First-principles data

| Formula | Case | Theory | Quadrupole coupling eQVzz/h of ²⁷Al [MHz] | Field-gradient asymmetry η | Net spin on the atom (in its Voronoi cell) [electrons] | Net s spin on the atom (in its PAW sphere) [electrons] | Net p spin on the atom (in its PAW sphere) [electrons] | Net d spin on the atom (in its PAW sphere) [electrons] |
|---|---|---|---|---|---|---|---|---|
| wurtzite aluminum nitride | vacancy–scandium complex (V<sub>Al</sub>–Sc<sub>Al</sub>), charge -2, spin 1/2, about C1 symmetry, nucleus: Al with 4 N at 1.87 to 1.90 Å, 1.87 Å from the atom with the most spin, the lower in isotropic coupling's size of 2 such | HSE06 | 4.00 | 0.74 | 0.000 | -0.003 | -0.005 | 0.004 |